DFT results

formula; space group; case; method; γ_surf [J m⁻²]
PbCdSSe; No. 160; (11-20) facet, 6.2 Å film; PET-OMAD-S (machine-learned potential); 0.4